{"compound": "an O vacancy near the interface of amorphous Al2O3 on amorphous SiO2", "system": "2.1 Å into the amorphous Al2O3 from interface 1, at a site bonded to 3 Al", "method": "r2SCAN meta-GGA", "remark": "one site in one model; a metastable level in HSE06; the same calculation in HSE06 missed its lab check", "thermodynamic transition level ε(+1/0) relative to the valence band maximum of amorphous Al2O3 [eV]": 2.51}
{"compound": "the reaction Ta(CH3)3Cl2* + H* → Ta(CH3)2Cl2* + CH4* on Si-terminated TaSi2(10-12)", "method": "harmonic transition-state theory on RPBE//rev-vdW-DF2", "remark": "the surface itself rearranges", "log10 of the reverse rate coefficient in s⁻¹ per surface site at 300 °C, for unit coverages of the reacting species": -8.3}
{"compound": "adsorbate-free Mo(110) surface", "system": "ordered monolayer of the alcohol C12H26O (R-OH → RO* + ½ H2, R = dodecyl), areal density 4.09 nm⁻², 2-molecule supercell", "method": "optB88-vdW on rev-vdW-DF2 geometries", "remark": "not checked against measurements", "energy change per molecule on reaction of the gas with the uncoated surface (negative if energy is released) [eV]": -3.07}
{"compound": "Rh", "space_group": "Fm-3m", "system": "C bound to a monovacancy, C at a site neighboring 5 Rh", "method": "r2SCAN meta-GGA", "remark": "rough, from a coarse k-mesh", "trace of the relaxation volume tensor [Å^3]": 2.3}
{"compound": "the gas-phase dissociative electron attachment e⁻ + SiHI2 → SiHI + I⁻", "method": "r²SCAN-D4//ωB97X-D3(BJ)", "remark": "not checked against measurements", "thermochemical threshold at 0 K [eV]": -0.79}
{"compound": "gas-phase reaction ZrBr3 → ZrBr2 + Br", "method": "PBE0-D3(BJ)", "r(Zr-Br), leaving ligand, reactant geometry [Å]": 2.473, "summed Wiberg-Mayer bond order to the departing ligand": 1.07, "relaxed bond stiffness (inverse compliance) of the bond being cleaved [N/m]": 201, "net Bader charge on the leaving group in the reactant [e]": -0.60, "electronic bond dissociation energy without fragment relaxation [kJ/mol]": 462}
{"compound": "the CsCl-type RuAl(110) / about 10 Å of melt-quenched Ta3SiN2 / CsCl-type RuAl(110) junction", "system": "the lowest in energy of 3 small samples, listed from the bottom up, close-packed rows parallel", "method": "r2SCAN meta-GGA", "remark": "a learned potential made the glass", "net Bader charge per unit area on the bottom RuAl layer [e/nm²]": -2.5, "areal Bader charge density of the Ta3SiN2 [e/nm²]": 4.9, "Bader-partitioned net charge per unit area of the upper RuAl [e/nm²]": -2.4}
{"compound": "NiSi2 (nickel silicide)", "space_group": "Fm-3m", "system": "random distribution of silicon vacancies, 2.9 defects per 100 lattice sites, i.e. 4% of the Si sublattice, static lattice, directionally averaged", "method": "r²SCAN + Kubo-Greenwood on PBEsol geometries", "remark": "not checked against measurements", "residual (zero-temperature) resistivity [uOhm cm]": 39.4, "specific residual resistivity of the defects ρ0/c [μΩ cm per % of sites]": 14}